Mn₂TaSi (Fm3̄m) by r2SCAN meta-GGA -> largest site-resolved magnetic moment 0.65 μB, magnetisation μ_0M 0.24 T, unsigned degree of spin polarisation at E_F 100 %, energy change from FM to the most stable non-FM ordering 40 meV per magnetic atom
YFeSc2O6 (Pna21) by r2SCAN+U -> largest site-resolved magnetic moment 3.73 μB, magnetisation μ_0M 0.00 T, energy change from FM to the most stable non-FM ordering -138 meV per magnetic atom
NiWSiO₆ (I4₁/amd) by r2SCAN+U -> largest site-resolved magnetic moment 1.72 μB, magnetisation μ_0M 0.00 T, energy change from FM to the most stable non-FM ordering -2 meV per magnetic atom
Fe₂ZrO₅ (Cmcm) by r2SCAN+U -> largest site-resolved magnetic moment 3.91 μB, magnetisation μ_0M 0.00 T, energy change from FM to the most stable non-FM ordering -97.6 meV per magnetic atom
Ti₂Si₂O₇ (P2₁/c) by r2SCAN+U -> largest site-resolved magnetic moment 0.72 μB, magnetisation μ_0M 0.00 T, energy change from FM to the most stable non-FM ordering -3 meV per magnetic atom
Ti₆Ge (Cmcm) by r2SCAN meta-GGA -> largest site-resolved magnetic moment 0.75 μB, magnetisation μ_0M 0.00 T, unsigned degree of spin polarisation at E_F 0.00 %
Mn2Co3Si (Cmmm) by r2SCAN meta-GGA -> largest site-resolved magnetic moment 3.30 μB, magnetisation μ_0M 1.59 T, unsigned degree of spin polarisation at E_F 71 %, energy change from FM to the most stable non-FM ordering 41 meV per magnetic atom
TiV₃S₄ (P3̄m1) by r2SCAN meta-GGA -> largest site-resolved magnetic moment 2.22 μB, magnetisation μ_0M 0.00 T
Al₃CrO₆ (P3̄1c) by r2SCAN+U -> largest site-resolved magnetic moment 2.46 μB, magnetisation μ_0M 0.00 T, energy change from FM to the most stable non-FM ordering -132 meV per magnetic atom
Li₂Fe₃O₅ (C2/m) by r2SCAN+U -> largest site-resolved magnetic moment 3.89 μB, magnetisation μ_0M 0.00 T, energy change from FM to the most stable non-FM ordering -103 meV per magnetic atom
Th₂Tc₃Co (C2/m) by r2SCAN meta-GGA -> largest site-resolved magnetic moment 1.58 μB, magnetisation μ_0M 0.00 T, unsigned degree of spin polarisation at E_F 0.00 %, energy change from FM to the most stable non-FM ordering -45 meV per magnetic atom
Cr₂Be₁₇ (R3̄m) by r2SCAN meta-GGA -> largest site-resolved magnetic moment 2.65 μB, magnetisation μ_0M 0.36 T, unsigned degree of spin polarisation at E_F 24 %, energy change from FM to the most stable non-FM ordering 145 meV per magnetic atom
NiGeRuO₅ (P1̄) by r2SCAN+U -> largest site-resolved magnetic moment 1.69 μB
Cu₄GeO₆ (C222) by r2SCAN+U -> largest site-resolved magnetic moment 0.66 μB, magnetisation μ_0M 0.00 T, energy change from FM to the most stable non-FM ordering -25 meV per magnetic atom
V₂O₃ (P2₁/c) by r2SCAN+U -> largest site-resolved magnetic moment 1.52 μB, magnetisation μ_0M 0.00 T, energy change from FM to the most stable non-FM ordering -1 meV per magnetic atom [measured: V2O3 (phase not stated): ordered moment 1.2 μB (for V, antiferromagnetic insulating phase)]
CuCo₂Se₃ (P3m1) by r2SCAN+rVV10 (remark: the magnetic order is undecided) -> largest site-resolved magnetic moment 1.93 μB, magnetisation μ_0M 0.04 T, unsigned degree of spin polarisation at E_F 15 %